compound; system; functional; remark; result
solid C3H6F5NOSi (SMILES C[N+]1(C)O[Si-]1(F)(F)C(F)(F)F); crystal of discrete molecules packed in Pnma, primitive cell of 4 f.u.; r²SCAN+rVV10//rev-vdW-DF2; "the same calculation in rev-vdW-DF2 missed its lab check on differences between like compounds; melting and decomposition are ignored; the molecule's bonding changes as it leaves the crystal"; "decadic logarithm of the saturation pressure p_sat in Pa at -50 °C -3.0; decadic logarithm of the saturation pressure p_sat in Pa at 0 °C 0.3; decadic logarithm of the saturation pressure p_sat in Pa at 25 °C 1.5; decadic logarithm of the saturation pressure p_sat in Pa at 50 °C 2.5; temperature giving 1 Torr saturation vapor pressure over the solid 314 K"
solid Al2(dmae)2Cl4; hypothetical molecular crystal built by substitution into the Ga analogue's structure, P21/c, 2 f.u. per primitive cell; rev-vdW-DF2; "this method missed its lab check on differences between like compounds; melting and decomposition are ignored; this method overstates metal-organics' vapor pressures, on average over tenfold; this functional's sublimation energies depend on the pseudopotentials"; "decadic logarithm of the saturation pressure p_sat in Pa at 25 °C -9.6; decadic logarithm of the saturation pressure p_sat in Pa at 225 °C 0.6; decadic logarithm of the saturation pressure p_sat in Pa at 275 °C 1.9; decadic logarithm of the saturation pressure p_sat in Pa at 325 °C 3.1; temperature giving 1 Torr saturation vapor pressure over the solid 556 K"
solid In(C7H14NOS)3 (C7H14NOS has SMILES CC(C)N(C(=O)[S-])C(C)C); molecular crystal, space group P-1, 2 formula units per primitive cell; r²SCAN+rVV10//rev-vdW-DF2; "the same calculation in rev-vdW-DF2 missed its lab check on differences between like compounds; melting and decomposition are ignored; a very soft mode may overstate the entropy and pressure"; "decadic logarithm of the saturation pressure p_sat in Pa at 25 °C -11.7; decadic logarithm of the saturation pressure p_sat in Pa at 200 °C 0.5; decadic logarithm of the saturation pressure p_sat in Pa at 250 °C 2.5; decadic logarithm of the saturation pressure p_sat in Pa at 300 °C 4.1; temperature giving 1 Torr saturation vapor pressure over the solid 513 K"
solid Ga(C7H13N)Cl2H (SMILES of C7H13N: C1CN2CCC1CC2); molecular crystal, space group Pbcm, 4 formula units per primitive cell; rev-vdW-DF2; "this method missed its lab check on differences between like compounds; melting and decomposition are ignored; this method overstates metal-organics' vapor pressures, on average over tenfold; this functional's sublimation energies depend on the pseudopotentials"; "decadic logarithm of the saturation pressure p_sat in Pa at 25 °C -3.7; decadic logarithm of the saturation pressure p_sat in Pa at 100 °C 0.0; decadic logarithm of the saturation pressure p_sat in Pa at 150 °C 1.8; decadic logarithm of the saturation pressure p_sat in Pa at 200 °C 3.1; temperature giving 1 Torr saturation vapor pressure over the solid 435 K"
solid C8H12Si (SMILES C=C[Si](C=C)(C=C)C=C); molecular solid, Pbca (No. 61), 8 formula units per unit cell; rev-vdW-DF2; "this method missed its lab check on differences between like compounds; melting and decomposition are ignored; this functional's sublimation energies depend on the pseudopotentials"; "decadic logarithm of the saturation pressure p_sat in Pa at -75 °C -1.4; decadic logarithm of the saturation pressure p_sat in Pa at -25 °C 2.1; decadic logarithm of the saturation pressure p_sat in Pa at 25 °C 4.4; temperature giving 1 Torr saturation vapor pressure over the solid 248 K"
solid Ru(C5F5)(C5H5) (C5F5 has SMILES Fc1c(F)c(F)[c-](F)c1F); hypothetical molecular crystal built by substitution into the Fe analogue's structure, P21/m, 2 f.u. per primitive cell; r²SCAN-D4//rev-vdW-DF2; "the same calculation in rev-vdW-DF2 missed its lab check on differences between like compounds; melting and decomposition are ignored; this method overstates metal-organics' vapor pressures, on average over tenfold"; "decadic logarithm of the saturation pressure p_sat in Pa at 0 °C 0.7; decadic logarithm of the saturation pressure p_sat in Pa at 25 °C 1.9; decadic logarithm of the saturation pressure p_sat in Pa at 50 °C 2.8; decadic logarithm of the saturation pressure p_sat in Pa at 100 °C 4.4; temperature giving 1 Torr saturation vapor pressure over the solid 305 K"
solid Co(C6H12N3S2)3 (C6H12N3S2 has SMILES CN(C)C(=S)N=C([S-])N(C)C); molecular crystal, space group Pca21, 4 formula units per primitive cell; r²SCAN+rVV10//rev-vdW-DF2; "the same calculation in rev-vdW-DF2 missed its lab check on differences between like compounds; melting and decomposition are ignored; a very soft mode may overstate the entropy and pressure"; "decadic logarithm of the saturation pressure p_sat in Pa at 25 °C -20.5; decadic logarithm of the saturation pressure p_sat in Pa at 300 °C -0.5; decadic logarithm of the saturation pressure p_sat in Pa at 350 °C 1.2; decadic logarithm of the saturation pressure p_sat in Pa at 400 °C 2.6; temperature giving 1 Torr saturation vapor pressure over the solid 655 K"
solid C3H12BN (SMILES [BH3-][N+](C)(C)C); molecular solid, space group: R3m, formula units per primitive cell: 1; r²SCAN-D4//rev-vdW-DF2; "the same calculation in rev-vdW-DF2 missed its lab check on differences between like compounds; melting and decomposition are ignored"; "decadic logarithm of the saturation pressure p_sat in Pa at 0 °C 1.6; decadic logarithm of the saturation pressure p_sat in Pa at 25 °C 2.6; decadic logarithm of the saturation pressure p_sat in Pa at 50 °C 3.5; decadic logarithm of the saturation pressure p_sat in Pa at 100 °C 4.8; temperature giving 1 Torr saturation vapor pressure over the solid 285 K"